[HISS] Ga₇P₃As₃Sb (Cm), neutral antimony-on-arsenic antisite (site 3 of 3), supercell of 42 atoms: theoretical largest gap near E_F = 0.901 eV, theoretical electronic gap between occupied and empty levels = 0.901 eV
[PBEsol] In₂Al₄As₃Sb₃ (Cm), gallium-for-aluminum substitution (site 1 of 4), Ga doping level: 4.17%: theoretical largest gap near E_F = 0.284 eV, theoretical electronic gap between occupied and empty levels = 0.284 eV
[HSE12s+SOC] HfSnGe₂O₈ (Imm2), neutral tin-on-germanium antisite (site 1 of 2), supercell of 36 atoms: theoretical largest gap near E_F = 4.109 eV, theoretical electronic gap between occupied and empty levels = 4.109 eV
[r2SCAN] tantalum cobalt silicide TaCoSi (F4̄3m), molybdenum-for-tantalum substitution, site fraction 1/8 (remark: doubtful: the moment doesn't fit the electron count, so bands are partly filled on this k-mesh): theoretical largest gap near E_F = 1.076 eV, theoretical electronic gap between occupied and empty levels = 0.000 eV
[r2SCAN] La₄MnOS₆ (P6₃mc), neutral sulfur vacancy (3-fold site), supercell of 24 atoms (remark: not the ground state): theoretical largest gap near E_F = 1.411 eV, theoretical electronic gap between occupied and empty levels = 0.070 eV
[r²SCAN+rVV10] Cu₂HgSiSe₄ (I4̄2m): theoretical largest gap near E_F = 0.204 eV, theoretical electronic gap between occupied and empty levels = 0.204 eV
[HSE06] cadmium zinc selenide Cd₃ZnSe₄ (Pm), antimony-for-cadmium substitution (site 1 of 3), site fraction 1/12: theoretical largest gap near E_F = 1.526 eV, theoretical electronic gap between occupied and empty levels = 0.000 eV
[r2SCAN] Sr₂In₄O₇N (P1), widely separated impurity pair: theoretical largest gap near E_F = 1.052 eV, theoretical electronic gap between occupied and empty levels = 1.052 eV